{"formula": "BaLaAg2O4", "sg": "P4/mmm", "xc": "DFT (r2SCAN)", "polarised reflectance contrast ΔR at 633 nm [points]": 16, "a* − b*": 11}
{"formula": "Be12SiB6", "sg": "P3m1", "xc": "DFT (r2SCAN)", "polarised reflectance contrast ΔR at 633 nm [points]": 28, "a* − b*": 20}
{"formula": "Ca3NdTbTe2Se3", "sg": "R3m", "xc": "r²SCAN+rVV10", "polarised reflectance contrast ΔR at 633 nm [points]": 24}
{"formula": "Ba3Bi4O12", "sg": "Im-3m", "case": "wavelength: 633, thickness: 10", "xc": "DFT-PBEsol", "polarised reflectance contrast ΔR at 633 nm [points]": 0, "mean absorption cross section per unit volume of a small sphere in water at wavelengths from 400 to 700 nm [μm² per μm³]": 11.3, "mean absorption cross section per unit volume of a small sphere in water at wavelengths from 700 to 1350 nm [μm² per μm³]": 25.2, "imaginary part of the interband dielectric function averaged over 800–2500 nm": 4.4}
{"formula": "ScZr6N8", "sg": "Fm-3m", "xc": "DFT (r2SCAN)", "polarised reflectance contrast ΔR at 633 nm [points]": 0, "imaginary part of the interband dielectric function averaged over 800–2500 nm": 0.2, "mean absorption cross section per unit volume of a small sphere in water at wavelengths from 700 to 1350 nm [μm² per μm³]": 27.3, "mean absorption cross section per unit volume of a small sphere in water at wavelengths from 400 to 700 nm [μm² per μm³]": 12.3}
{"formula": "Ca3Y2C10", "sg": "C2/m", "xc": "DFT (r2SCAN)", "polarised reflectance contrast ΔR at 633 nm [points]": 36, "imaginary part of the interband dielectric function averaged over 800–2500 nm": 12.8, "mean absorption cross section per unit volume of a small sphere in water at wavelengths from 700 to 1350 nm [μm² per μm³]": 30.2, "mean absorption cross section per unit volume of a small sphere in water at wavelengths from 400 to 700 nm [μm² per μm³]": 18.5}
{"formula": "MgZr3CN3", "sg": "Pm-3m", "xc": "DFT (r2SCAN)", "polarised reflectance contrast ΔR at 633 nm [points]": 0, "imaginary part of the interband dielectric function averaged over 800–2500 nm": 5.4, "mean absorption cross section per unit volume of a small sphere in water at wavelengths from 700 to 1350 nm [μm² per μm³]": 19.8, "mean absorption cross section per unit volume of a small sphere in water at wavelengths from 400 to 700 nm [μm² per μm³]": 10.0}
{"formula": "LiTi2O4", "sg": "Imm2", "xc": "DFT (r2SCAN)", "polarised reflectance contrast ΔR at 633 nm [points]": 43, "imaginary part of the interband dielectric function averaged over 800–2500 nm": 2.7, "mean absorption cross section per unit volume of a small sphere in water at wavelengths from 700 to 1350 nm [μm² per μm³]": 19.4, "mean absorption cross section per unit volume of a small sphere in water at wavelengths from 400 to 700 nm [μm² per μm³]": 7.4}
{"formula": "rock-salt ThN", "sg": "Fm-3m", "xc": "DFT (r2SCAN)", "polarised reflectance contrast ΔR at 633 nm [points]": 0}
{"formula": "La3PS2", "sg": "Immm", "xc": "DFT (r2SCAN)", "polarised reflectance contrast ΔR at 633 nm [points]": 0, "imaginary part of the interband dielectric function averaged over 800–2500 nm": 1.6, "mean absorption cross section per unit volume of a small sphere in water at wavelengths from 700 to 1350 nm [μm² per μm³]": 31.8, "mean absorption cross section per unit volume of a small sphere in water at wavelengths from 400 to 700 nm [μm² per μm³]": 12.5}
{"formula": "Sr4TiTa3O12", "sg": "P4/mmm", "xc": "DFT (r2SCAN)", "polarised reflectance contrast ΔR at 633 nm [points]": 7, "imaginary part of the interband dielectric function averaged over 800–2500 nm": 0.6, "mean absorption cross section per unit volume of a small sphere in water at wavelengths from 700 to 1350 nm [μm² per μm³]": 52.6, "mean absorption cross section per unit volume of a small sphere in water at wavelengths from 400 to 700 nm [μm² per μm³]": 7.1}
{"formula": "Sc3Se4", "sg": "Cmmm", "xc": "DFT (r2SCAN)", "polarised reflectance contrast ΔR at 633 nm [points]": 9, "imaginary part of the interband dielectric function averaged over 800–2500 nm": 0.6, "mean absorption cross section per unit volume of a small sphere in water at wavelengths from 700 to 1350 nm [μm² per μm³]": 12.7, "mean absorption cross section per unit volume of a small sphere in water at wavelengths from 400 to 700 nm [μm² per μm³]": 6.4}